[DFT-PBEsol] t-phase (P42/nmc) ZrO2 with La and Ce dopants on 6.25% and 3.12% of the cation sites and compensating vacancies on 1.56% of the O sublattice, unstressed, disorder represented by a single Zr29La2CeO63 quasirandom cell (remark: the same calculation in r2SCAN+rVV10 missed its lab check): relative energy with respect to the ferroelectric Pca2_1 phase = -6.5 meV per formula unit
[PBE0-D3(BJ)//ωB97X-D3(BJ)] abstraction HfI4(g) + CH3(g) → HfI3(g) + CH3I(g) (remark: the same calculation in ωB97M-V missed its lab check on activation energies; the saddle lies below the separated products; part of the path wasn't followed, so the barrier may be higher; strong spin-orbit coupling is left out): transition-state enthalpy at 298 K (relative to the separated reactants, doublet path) = 41.3 kJ/mol
[optB88-vdW//rev-vdW-DF2] high-pressure orthorhombic tungsten dioxide (remark: not checked against measurements): harmonic formation free energy at 200 °C relative to solid W and gaseous O2 at 1 bar = -1.855 eV atom⁻¹, harmonic formation free energy at 300 °C relative to solid W and gaseous O2 at 1 bar = -1.792 eV atom⁻¹, harmonic formation free energy at 400 °C relative to solid W and gaseous O2 at 1 bar = -1.729 eV atom⁻¹
[transition-state theory on HSE06-D3(BJ)//r²SCAN+rVV10] hydrogen-passivated (2×1) reconstruction of the silicon (001) surface, outside the reaction site, reaction SiHCl3(g) → SiHCl2* + Cl* (dissociative adsorption; SiHCl2 goes to the Si atom and Cl to the Ga atom) at the two atoms of one dimer (bare Si and bare Ga), slab model with a 2.36 nm² lateral cell (remark: r2SCAN+rVV10 missed its lab check on barriers): log10 of the rate constant in s⁻¹ from the adsorbed state at 800 °C = 9.8, log10 of the rate constant in s⁻¹ from the adsorbed state at 1000 °C = 10.1
[ωB97M-V without VV10//ωB97X-D3(BJ)] gaseous AlCl3(NHMe2), name: trichloro(dimethylamine)aluminium (remark: not checked against measurements): orientationally averaged static electronic polarizability = 14.5 Å3
[optB88-vdW//rev-vdW-DF2] reaction Ta(N(CH3)2)(NH2)* → Ta(N(CH3)2)(NH)* + H* on N-terminated ε-TaN(10-11) (remark: this method puts whole depositions too far uphill): surface reaction energy ΔE, each adsorbate in its own cell = -0.99 eV
[PBE0-D3(BJ)//ωB97X-D3(BJ)] gas-phase dissociative electron attachment e⁻ + Si(NsBu2) → Si⁻ + NsBu2 (remark: not checked against measurements): thermodynamic energy threshold E_thr at 0 K = 2.31 eV
[PBE0-D3(BJ)] gas-phase reaction NbCl4(OMe) → NbCl4 + OMe (remark: not checked against measurements): bond-breaking enthalpy at 298 K = 303.6 kJ mol⁻¹, reaction entropy change at 298 K, 1 bar = 172 J/(mol K)
[RPBE] NiAl (CsCl prototype), Σ5 (310)[001] symmetric tilt GB, Ti on Ni site, area per solute atom of 0.78 nm² (remark: not checked against measurements): segregation energy at the most stable site, relative to a substitutional site in bulk NiAl (negative = favorable segregation) = -1.42 eV
[optB88-vdW//PBE0-D3(BJ)] the gas-phase reaction Sc2Cp4Cl2 → 2 ScCp2Cl (remark: not checked against measurements): ΔHd at 298 K (dissociation) = 158.1 kJ mol⁻¹
[HSE06-D3(BJ)//r²SCAN+rVV10] clean ZnO(10-10) (wurtzite), reaction SiMe3(NMe2) → SiMe3* + NMe2* (dissociative adsorption), slab model with a 1.34 nm² lateral cell (remark: r2SCAN+rVV10 missed its lab check on barriers): activation energy from the adsorbed state = 0.67 eV, ΔETS with reactants at infinite separation as reference = -0.98 eV
[CCSD(T)//PBE0-D3(BJ)] gas-phase reaction SnMe3Et → SnHMe3 + C2H4 (remark: not checked against measurements): one-step enthalpy of the transition state relative to the reactants at 298 K = 333.1 kJ mol⁻¹
[DFT-HSE06] cubic indium(III) oxide, aluminum interstitial: minimum Al–O interatomic distance in charge state +3 = 1.73 Å
[PBE0-D3(BJ) on r²SCAN+rVV10 geometries] hydrogenated amorphous silicon carbide (SiC:H) with 42% H (modelled as Si40C44H60), reaction Si-Si + H2 → Si-H + H-Si of one molecule with one Si-Si bond, at one 2.29 Å bond picked for a low transition state, with the attacked Si bonded to 2 C and 2 Si, and the leaving Si to 1 H, 2 C and 1 Si at angles of 94°, 107° and 116° to the bond (remark: not checked against measurements; the glass is a bond-switching model): energy of the molecular precursor state relative to the gas-phase molecule plus the empty glass = 0.05 eV
[DFT-r2SCAN] amorphous In-Ga-Zn-O (In:Ga:Zn = 2:1:3), Zn atom (neighbours O at 1.93, 1.93, 1.98 and 2.01 Å; nearest metal Zn at 2.84 Å; 4.86 Å from the defect) at an O vacancy (charge +1; the missing O was bonded to 1 In and 2 Zn; nearest metals In at 1.4 Å, Zn at 2.5 Å, Zn at 2.8 Å, In at 3.0 Å and Zn at 3.2 Å) (remark: a learned potential made the glass; this form is never the stable one in HSE06): local s spin magnetization inside the PAW sphere = 0.004 electrons, p-projected spin density integrated over the atomic PAW sphere = 0.006 electrons, d contribution to the atomic spin moment inside the PAW sphere = 0.004 electrons
[scalar-relativistic LDA] pair of neutral Li and Mo atoms in vacuum, CM-frame energies, classical scattering off the repulsive wall of the lowest electronic state found (remark: not checked against measurements): momentum-transfer cross section at 100 eV = 1.94 Å², momentum-transfer cross section at 300 eV = 1.01 Å², momentum-transfer cross section at 1000 eV = 0.439 Å², momentum-transfer cross section at 3000 eV = 0.166 Å²
[optB86b-vdW on r²SCAN geometries] IrO2 [P42/mnm], dissolved Cu, rich limits set by the pure elements or spontaneous vacancies, ignoring other compounds (remark: not checked against measurements; a structure wasn't relaxed in its final electronic state; this route is in doubt): activation energy for interstitial diffusion at equilibrium under Ir-rich conditions, referenced to the most stable site = 2.19 eV, activation energy for interstitial diffusion at equilibrium under O-rich conditions, referenced to the most stable site = 5.03 eV
[ωB97X-D3(BJ)] the transition state of the gas-phase abstraction SiH2Cl2 + SiCl3 → SiH2Cl + SiCl4, doublet path: imaginary frequency magnitude = 442 cm-1, additional inter-reactant Si–Si bond distance = 4.67 Å, bond order from Mayer analysis of the extra Si···Si contact between the two reacting species = 0.14, Hirshfeld charge of the first reactant fragment = -0.01 e, net spin population on the first reactant fragment = 0.58
[a collision-limit estimate on r²SCAN-D4//PBE0-D3(BJ)] the gas-phase reaction GeMe2(OH)2 → GeMe2(OH) + OH (remark: not checked against measurements): upper bound on log10(k∞/s⁻¹) at 200 °C = -29.2, upper bound on log10(k∞/s⁻¹) at 300 °C = -20.9, upper bound on log10(k∞/s⁻¹) at 400 °C = -15.1
[r²SCAN ΔSCF] wurtzite aluminum nitride [P63mc], defect pair of germanium on the aluminum site and the nitrogen self-interstitial, charge -2, atom: Ge with 4 N at 1.76 to 1.91 Å, part of the defect (remark: such values missed their lab check): Ge 2p BE shift referenced to the germanium-on-aluminum defect with charge +1 = -2.04 eV, initial-state term of ΔEB(Ge 2p) (reference: Ge on the Al site, defect charge +1) = -1.92 eV, core-hole screening contribution to the Ge 2p binding-energy shift with respect to substitutional Ge_Al with charge +1 = -0.12 eV
[HSE06-D3(BJ)//r²SCAN+rVV10] non-crystalline InGaZnO4 with 6.9 surface OH groups per square nanometer, reaction C4H9S* → C4H8 + S* + H* at a full inhibitor layer of butanethiol (bound by BuSH + OH* → C4H9S* + H2O; 5.2 per nm²), 1.16 nm² of surface per supercell (remark: r2SCAN+rVV10 missed its lab check on layers' densities and losses; one patch of a glass that a learned potential made; other bonds change too; the slab has a lower form): activation energy = 2.25 eV, heat of reaction at the DFT energy level (ΔE), to adsorbed products = 0.42 eV, energy change of reaction, with the gaseous product released from the surface = 0.81 eV, energy of desorption of the volatile product = 0.39 eV
[r²SCAN with a full core hole] amorphous In-Ga-Zn-O (In:Ga:Zn = 5:1:3), O atom (neighbours Zn at 1.91 Å (which has 4 O), Zn at 1.99 Å (5 O), In at 2.13 Å (5 O), Zn at 2.35 Å (5 O)), non-defective cell, melt-quench realization 2, spectrum broadened by 1 eV, photon energies calibrated using the experimental ZnO peak (remark: not checked against measurements; a learned potential made the glass): height of the only peak in the O K-edge absorption cross-section = 1.03 Mb
[r²SCAN+rVV10] pristine amorphous Al2O3 surface, top Al atom (originally bonded to 3 O) carrying 2 acnac (the surface has 2 H on its O atoms; acnac = 4-iminopent-2-en-2-olate), periodic surface cell, 1.11 nm² in area (remark: a state may be metastable; crowded by its periodic images; one patch of a glass that a learned potential made): Bader partial charge on the aluminum atom = 2.59 e, total Bader charge of the ligands = -1.72 e, outward shift of the Al atom = 0.78 Å, shortest bond distance from the Al atom to the surface = 1.82 Å, Nb(Al–surface), remaining = 2
[r²SCAN+rVV10//rev-vdW-DF2] SiH2Cl_ads → SiH2_ads + Cl_ads on silicon-terminated tetragonal WSi2(112) (remark: not checked against measurements): surface reaction energy ΔE, each adsorbate in its own cell = -0.63 eV
[DFT-r2SCAN] bcc W(100) roughened by a half-monolayer strip of its own atoms between two straight steps, distance between step edges ≈ 12.7 Å, surface repeat unit of 80 Å² (remark: not checked against measurements; the bare face reconstructs in this cell): k∥-conserving fraction of electron reflection = 0.46, interband reflection probability of electrons = 0.44
[PBEsol at r²SCAN's lattice] monoclinic zirconium dioxide [P21/c], defect pair of nitrogen on the oxygen site and the hydrogen interstitial, charge +2, at a 3-fold site of O, C1 symmetry, local vibrational mode: the 2nd highest of 3, a bend or wag of H across its bond to N: harmonic wavenumber ν̃ = 1395 cm-1
[DFT-PBEsol] tetragonal (P42/nmc) ZrO2 with N on 3.12% of the anion sites and compensating vacancies on 1.56% of the O sites, clamped to the polar phase's (001) plane at 0% biaxial strain, in its own lowest orientation, Zr32O61N2 cell (remark: not checked against measurements): mean optical dielectric constant = 5.66
[DFT-HSE06] quartz (silicon dioxide) [P3221], osmium on the silicon site, spin-polarized, total moment 2 μB at charge state -2 and 3 μB at charge state -3 (remark: a lower electronic state was found; an unsure charge correction; such values missed their lab check): emission bandwidth at 0 K for hole capture by a center of charge -3 = 0.60 eV
[PBE0-D3(BJ)/SMD//B3LYP-D4 with 12 explicit outer waters] aqueous half-reaction [SeO2(OH)2] + 2 e⁻ ⇌ [SeO3]²⁻ + H2O (remark: the method's mean absolute error on like measurements is 0.19 V; a structure keeps a stray imaginary mode; a species often fell apart among outer waters): standard reduction potential E° versus the standard hydrogen electrode = 0.74 V
[optB88-vdW//r²SCAN+rVV10] non-crystalline HfO2 with 6.7 surface OH groups per square nanometer, reaction Ru(dmbd)(CO)3 → Ru(dmbd)(CO)2* + CO (Ru(dmbd)(CO)3 = tricarbonyl(2,3-dimethylbutadiene)ruthenium), 1.19 nm² of surface per supercell (remark: r2SCAN+rVV10 missed its lab check on barriers; one patch of a glass that a learned potential made; other bonds change too; the saddle may be that of another motion): activation barrier from the adsorbed state = 1.73 eV, ΔE‡ relative to the separated reactants = 0.54 eV
[rev-vdW-DF2 with spin-orbit coupling] R-stacked bilayer H-MoTe2 in the AbA BcB configuration, -1% equibiaxial strain, bottom-up stacking notation, uppercase anions (remark: not checked against measurements): energy difference between the two topmost valence bands at K = 65 meV, site-averaged interlayer electrostatic potential difference φ_upper − φ_lower = -50.0 mV
[optB88-vdW//rev-vdW-DF2] the reaction CH3CC* → CH2CC* + H* on Ni-terminated δ-Ni2Si(100) (axes b < a < c) (remark: the same calculation in rev-vdW-DF2 missed its lab check): intrinsic activation energy of the surface step, from the adsorbed reactant = 1.00 eV